Simulation summary

Compound & Space group & System & Theory & Remark & Result \\
\hline
the aqueous cleavage of the Si-C bond of Si(OH)3-CH2SiH3 (a cluster model of SiC or SiCO) by acid hydrolysis with H3O⁺ & - & 2 further explicit waters, etchant at 1 mol/L, dissociative path & ωB97M-V/SMD//B3LYP-D4 & this method missed its lab check; the change with temperature is unreliable; probably too high, as the hydronium must stay beside the bond & ΔG‡ at 80 °C (maximum rise in G from the reactants or any prior minimum) 160.3 kJ mol⁻¹; common logarithm of the transition-state theory (TST) rate per bond per second in 1 molar etchant at 80 °C -10.8; ΔG‡ at 160 °C (maximum rise in G from the reactants or any prior minimum) 174.1 kJ mol⁻¹; common logarithm of the transition-state theory (TST) rate per bond per second in 1 molar etchant at 160 °C -8.0 \\
clean Rh(111) surface & - & F atom (bonded to 3 Rh of the surface) of adsorbed atomic F, adsorption density 1.01 nm⁻² & r2SCAN ΔSCF on r2SCAN+rVV10 geometries & its lab check passed, but had no case like this & E$_B$(F 1s) (E$_F$ = 0, calibrated to one experimental line) 682.73 eV \\
uncovered monoclinic ZrO$_2$ ($\bar{1}$11) & - & etch step CF4(g) → CF3 (on 1 O) + F (on 1 Zr) (CF4 breaking its C-F bond), A = 1.33 nm² per surface cell & transition-state theory on HSE06-D3(BJ)//r2SCAN+rVV10 & not checked against measurements & common logarithm of the reaction frequency per free site in s⁻¹ at 25 °C, gas supplied at 1 Torr -32.8; common logarithm of the reaction frequency per free site in s⁻¹ at 250 °C, gas supplied at 1 Torr -17.8; common logarithm of the reaction frequency per free site in s⁻¹ at 600 °C, gas supplied at 1 Torr -9.5; base-10 logarithm of the forward rate constant in s⁻¹ at 25 °C, with the adsorbed state as the initial state -26.6; base-10 logarithm of the forward rate constant in s⁻¹ at 250 °C, with the adsorbed state as the initial state -10.0; base-10 logarithm of the forward rate constant in s⁻¹ at 600 °C, with the adsorbed state as the initial state -1.1 \\
the reaction cyclo[CH(SiCl)CHCHCHCH]* → cyclo[CH(Si)CHCHCHCH]* + Cl* on Co/Si-terminated CoSi(100) & - & - & rev-vdW-DF2 & this method missed its lab check; the saddle has no imaginary mode on a rigid slab; the saddle is mainly another motion than the bond's breaking & reaction barrier measured from the adsorbed reactant 0.52 eV \\
bare (110) face of NiAl & - & intact adsorbed SnCl4, adsorption density 1.08 nm⁻² & r2SCAN on r2SCAN+rVV10 geometries & partly dissociated, with a bond stretched by over 18%; at best metastable, as a reacted form is lower & work function with the adsorbate present 5.22 eV \\
near-interface Si dangling bond with three O back-bonds at SiO$_2$/Si-strained Si$_{0.75}$Ge$_{0.25}$(110) & - & 4.3 Å from interface 2 on the amorphous SiO$_2$ side & HSE06 & one site in one model & net spin polarization N↑ − N↓ in charge state +1 0.00 Bohr magnetons; nearest-neighbor distance of the Si atom, to O, charge state +1 1.567 Å; net atomic charge on the Si atom from IAO population analysis, charge state +1 1.84 e \\
gas-phase reaction InH2(tBu) → InH3 + Me2C=CH2 & - & - & CCSD(T)//PBE0-D3(BJ) & not checked against measurements & ΔrH(298 K) 72.3 kJ mol⁻¹ \\
the gas-phase reaction Ti2F8 → 2 TiF4 & - & - & r2SCAN+rVV10//PBE0-D3(BJ) & not checked against measurements & ΔH$_{diss}$(298 K) 41.6 kJ mol⁻¹ \\
NH$_2$/NH-terminated amorphous Si$_3$N$_4$ (4.3 NH$_2$/nm², 4.3 NH/nm²) & - & reaction C2H3O2* + H* → CH4 + CO2* at a full inhibitor layer of acetic acid (bound by AcOH + NH2* → C2H3O2* + NH3; 4.3 per nm²), slab cell with a surface area of 1.16 nm² & transition-state theory on r2SCAN+rVV10 & this method missed its lab check on layers' densities and losses; its edge-sharing tetrahedra may be unusually reactive; one patch of a glass that a learned potential made; the loss may only thin the layer; the slab has a lower form; with estimated vibrations & log10 of the net rate per site in s⁻¹ at 150 °C, ignoring competing reactions -30.5; log10 of the net rate per site in s⁻¹ at 250 °C, ignoring competing reactions -22.2; log10 of the net rate per site in s⁻¹ at 350 °C, ignoring competing reactions -16.5; log10 of the net rate per site in s⁻¹ at 450 °C, ignoring competing reactions -12.4 \\
α-cristobalite SiO$_2$(101) surface with 4.9 single silanol groups per nm² & - & surface O atom (bonded to Si, and to Hf of the adsorbate; 0.3 Å below the adsorbate-free surface's top heavy atom) beside the adsorbed product of the step Hf-O-H* + Sn(NMe2)4 → Hf-O-Sn(NMe2)3* + HNMe2 (earlier: HfCl4 binds at O-H and loses Cl as HCl, then H2O replaces the grafted group's Cl with OH, releasing HCl (three times)), adsorption density 0.61 nm⁻² & HSE06 ΔSCF on r2SCAN+rVV10 geometries & its lab check passed, but had no case like this; the product may have lower forms & E$_B$(O 1s) (adsorbate-free surface E$_{vac}$ = 0, calibrated to one experimental line) 536.70 eV; O 1s BE shift from the substrate signal -1.25 eV \\
bare Mo(110) & - & reaction MoOCl4 → MoOCl3* + Cl* at a full inhibitor layer of pyridine (bound by pyridine → C5H4N* + ½ H2; 4.6 per nm²), 1.54 nm² cell, gas at 10 Pa & transition-state theory on rev-vdW-DF2//r2SCAN+rVV10 & not checked against measurements; a higher saddle may lie on the way; each molecule is taken to wait as the bound ion; from a constrained structure, not a true saddle; the adsorbed precursor is ionized, so this holds only at about one per cell; the top may be a constrained point on the way into the layer; with estimated vibrations & Arrhenius activation energy referenced to the adsorbed state at 400 °C 2.13 eV; log10[k(400 °C)/s⁻¹] for the adsorbed precursor state reacting -3.8; log10 of forward reaction events per site per second at 400 °C, disregarding the reverse reaction -3.8 \\
amorphous In-Ga-Zn oxide (In:Ga:Zn = 2:1:3) & - & O atom (bonded to 2 In and 1 Ga at 1.82 to 2.17 Å), defect-free, quenched sample 2 & HSE06 on r2SCAN geometries & such values missed their lab check; a learned potential made the glass & C_Q(¹⁷O) 4.94 MHz \\
one Ti atom filling a monovacancy 2.2 Å beneath the Nb(110) surface & - & - & BEEF-vdW on rescaled rev-vdW-DF2 geometries & the same calculation in rev-vdW-DF2 missed its lab check on pure metals & E$_{sub}$ (Ti replacing Nb, solid Ti and Nb as references) 0.04 eV; segregation energy E$_{seg}$ with respect to the same type of site at a depth of 4.6 Å (negative if this site is favoured) -0.03 eV \\
Al & Fm-3m & cleavage through a sheet of Cr on Al sites in the (111) plane, 3.63 Cr per nm² or 1 per 4 primitive cells of the plane, neutral cell, cut between atomic planes 2.30 Å apart, with Cr on the relaxed surface after cleaving & r²SCAN & - & workfunction (of the face with Cr) 4.18 eV \\
amorphous Al2O3 with 7.2 OH per nm² & - & GaCl3 adsorbed on a full inhibitor layer of (dimethylamino)trimethylsilane (bound by SiMe3(NMe2) + H* → SiC3H9* + C2H7N; 2.7 per nm²), less one molecule per cell,, 1.11 nm² cell, gas at 10 Pa & transition-state theory on r2SCAN+rVV10 & not checked against measurements; one patch of a glass that a learned potential made; the slab has a lower form; with estimated vibrations & log10(θ) at adsorption-desorption equilibrium for the intact molecule, 250 °C, reactions ignored 0.0 \\
gaseous CrO3 & - & name: chromium trioxide & ωB97X-D3(BJ) & - & vibrational wavenumber in the harmonic approximation (mode 1 out of 6, lowest first) 172 cm⁻¹; vibrational wavenumber in the harmonic approximation (mode 2 out of 6, lowest first) 388 cm⁻¹; vibrational wavenumber in the harmonic approximation (mode 3 out of 6, lowest first) 390 cm⁻¹; vibrational wavenumber in the harmonic approximation (mode 4 out of 6, lowest first) 1058 cm⁻¹; vibrational wavenumber in the harmonic approximation (mode 5 out of 6, lowest first) 1133 cm⁻¹; vibrational wavenumber in the harmonic approximation (mode 6 out of 6, lowest first) 1133 cm⁻¹ \\